Calculated properties

In₃PAsN (Imm2, No. 44) / DFT-r2SCAN (remark: without LO-TO splitting) / highest optical phonon frequency at Γ: 409 cm⁻¹
SrLaPd₆Au₄ (Immm, No. 71) / DFT-PBEsol (remark: doubtful: the average over energy may be far from the value at the Fermi level itself, and can even change the other way) / DOS near E_F (about ±0.4 eV): 0.498 states/eV per atom
Sr₃Ga₂SnPb (Imm2, No. 44) / DFT-PBEsol / cell volume per atom: 30.5 Å³/atom
Sc2CS (R3m), +1% biaxial strain in the (0001) plane / DFT (LDA) (remark: doubtful: the gap is so narrow that the bands may be crossed or inverted) / calculated E_gap: 0.13 eV
MgScCu₄ (F4̄3m, No. 216), +1% uniaxial strain along [111] / DFT-HSE06 / DOS near E_F (about ±0.2 eV): 0.422 states/eV per atom / strain energy per atom: 0.680 meV per atom / uniaxial stress (+ tensile, − compressive): 1.491 GPa
ZnCd₂Al₂Se₆ (P1, No. 1) / DFT-HSE06 / calculated E_gap: 2.50 eV
In3GaP2Sb2 (R3m), +1.2% biaxial strain in the (0001) plane / DFT-r2SCAN / DOS near E_F (about ±0.2 eV): 0.025 states/eV per atom / strain energy per atom: 3.035 meV per atom / mean in-plane stress σ_∥ (positive = tensile): 1.379 GPa
Na₂Cu₂SeTe (P6̄m2, No. 187) / PET-MAD-S 1.6 (machine-learned potential) / C44: 12.81 GPa / ν_VRH: 0.271 / longitudinal wave speed c_L in a polycrystal: 3.831 km/s / polycrystalline shear wave velocity: 2.148 km/s / Debye characteristic temperature from elastic data: 254.6 K
KRbSe (F4̄3m, No. 216) / DFT-PBEsol / calculated direct gap E_g,dir: 2.222 eV
TiW2TaSi4 (Pmm2) / MS2 (remark: doubtful: it includes the strain energy of another functional's geometry) / formation energy: -0.11 eV atom⁻¹
HfGeAs (P4/nmm, No. 129) / DFT-PBEsol / B_0: 125 GPa
ScHAt₂ (P6₃/mmc, No. 194) / rVV10 / C13: 10.16 GPa / C33: 40.24 GPa / C44: 6.02 GPa / ν_VRH: 0.319
Ca2Ru4Ge2AsP (Amm2) / DFT (LDA) / DOS near E_F (about ±0.4 eV): 0.465 states/eV per atom / energy relative to the composition-weighted average of CaRu₂GeAs and CaRu₂GeP in their I4mm forms: 0.758 meV per atom
Cs2ZnTiTe4 (I-42m) / HLE17 / electron band mass: 1.58 m0
Sn₂TeSe₆ (C2/m, No. 12) / rVV10 / lowest Γ-point phonon frequency excluding acoustic modes (imaginary reported as negative): 43.29 cm⁻¹
Al₅Ni (P4/mmm, No. 123) / DFT-r2SCAN / density: 3.697 g/cm3 / average nearest-neighbor distance ⟨d_NN⟩: 2.639 angstrom / a: 2.793 angstrom / unit cell dimension c: 11.14 angstrom / mean first-shell distance ⟨R⟩ for the Al site: 2.782 angstrom
ordered Hf₀.₅Ti₀.₅S₂ (P3̄m1, No. 164), +3.6% biaxial strain in the (0001) plane, other dimensions held / rev-vdW-DF2 / strain energy per atom: 25.95 meV per atom / mean in-plane stress σ_∥ (positive = tensile): 5.251 GPa
RbMgH₂F (P4/mmm, No. 123), +2.25% uniaxial strain along [110] / SOGGA11 / strain energy per atom: 0.945 meV per atom / uniaxial stress (+ tensile, − compressive): 1.172 GPa
WTe₂ (R3m, No. 160), +3% biaxial strain in the (0001) plane, other dimensions held / rev-vdW-DF2 / strain energy per atom: 20.32 meV per atom / mean in-plane stress σ_∥ (positive = tensile): 4.219 GPa
A15 V₃Ga, +3% biaxial strain in the (001) plane / optPBE-vdW / cell volume per atom: 14.1 Å³/atom
Na3TeF (Pm-3m), +2.4% uniaxial strain along [111] / DFT-r2SCAN / strain energy per atom: 1.983 meV per atom / uniaxial stress (+ tensile, − compressive): 1.289 GPa
Cs₂CaMgAs₂ (P4̄m2, No. 115) / DFT-HSE06 / calculated direct gap E_g,dir: 1.979 eV
CdZn₂S₃ (I4̄m2, No. 119), +1.5% biaxial strain in the (001) plane / PBE0 / calculated E_gap: 3.44 eV
TaMo₅ (C2/m, No. 12) / WC / DOS near E_F (about ±0.2 eV): 0.511 states/eV per atom